Compound, Space group, Method, Result
CdSb2S4, C2/m, PET-OMat-S+D3(BJ) (machine-learned potential), Voigt–Reuss–Hill shear modulus 14.68 GPa; VRH-averaged elastic modulus E 37.59 GPa; highest Γ-point phonon frequency of the simulation cell 312.1 1/cm; Poisson's ratio from the Hill-averaged bulk and shear moduli 0.280
Cu2GeS2Te, Imm2, SevenNet-l3i5 (machine-learned potential), "Voigt–Reuss–Hill shear modulus 21.19 GPa; VRH-averaged elastic modulus E 56.98 GPa; Poisson's ratio from the Hill-averaged bulk and shear moduli 0.344; speed of sound (longitudinal, polycrystalline) 4.202 km s⁻¹; S-wave velocity of the polycrystalline material 2.048 km s⁻¹; Debye temperature ΘD from the average sound velocity 246.6 K"
Na2CrSnI6, R3, MACE-MPA-0 (machine-learned potential), Voigt–Reuss–Hill shear modulus 7.84 GPa; VRH-averaged elastic modulus E 20.54 GPa; stiffness matrix element C11 27.66 GPa; stiffness matrix element C12 12.18 GPa; stiffness matrix element C13 13.54 GPa; stiffness matrix element C33 28.58 GPa
V3Mo, Cmcm, MACE-MPA-0 (machine-learned potential), "Voigt–Reuss–Hill shear modulus 40.30 GPa; VRH-averaged elastic modulus E 113.7 GPa; Poisson's ratio from the Hill-averaged bulk and shear moduli 0.410; speed of sound (longitudinal, polycrystalline) 5.990 km s⁻¹; S-wave velocity of the polycrystalline material 2.334 km s⁻¹; Debye temperature ΘD from the average sound velocity 327.1 K"
HgZn3STe3, R3m, PET-OMAD-S+D3(BJ) (machine-learned potential), Voigt–Reuss–Hill shear modulus 19.41 GPa; VRH-averaged elastic modulus E 52.09 GPa; stiffness matrix element C11 80.96 GPa; stiffness matrix element C12 38.02 GPa; stiffness matrix element C13 37.94 GPa; stiffness matrix element C33 108.5 GPa
TiAu5, P-62m, DFT-PBEsol, Voigt–Reuss–Hill shear modulus 44.57 GPa; VRH-averaged elastic modulus E 123.3 GPa; stiffness matrix element C11 255.4 GPa; stiffness matrix element C12 160.4 GPa; stiffness matrix element C13 124.9 GPa; stiffness matrix element C33 248.8 GPa
Sc2InGa2N5, C2/m, PET-OMAD-S (machine-learned potential), "Voigt–Reuss–Hill shear modulus 108.6 GPa; VRH-averaged elastic modulus E 274.7 GPa; Poisson's ratio from the Hill-averaged bulk and shear moduli 0.265; speed of sound (longitudinal, polycrystalline) 7.300 km s⁻¹; S-wave velocity of the polycrystalline material 4.130 km s⁻¹; Debye temperature ΘD from the average sound velocity 618.6 K"
Mn2IrB2, Cmmm, PET-OMat-S (machine-learned potential), "Voigt–Reuss–Hill shear modulus 144.2 GPa; VRH-averaged elastic modulus E 349.8 GPa; Poisson's ratio from the Hill-averaged bulk and shear moduli 0.213; speed of sound (longitudinal, polycrystalline) 5.970 km s⁻¹; S-wave velocity of the polycrystalline material 3.606 km s⁻¹; Debye temperature ΘD from the average sound velocity 556.6 K"